Mg2ZnO3 (C2/m, #12), -3% biaxial strain in the (001) plane
functional: PET-MAD-S 1.6+D3(BJ) (machine-learned potential)
total energy per atom referenced to zero strain: 20.40 meV/atom
mean in-plane stress σ∥ (positive = tensile): -12.32 GPa

In2GaP3 (Imm2, #44), +1.6% uniaxial strain along [010]
functional: PET-OMAD-S (machine-learned potential)
total energy per atom referenced to zero strain: 1.688 meV/atom
uniaxial stress (tension positive): 1.429 GPa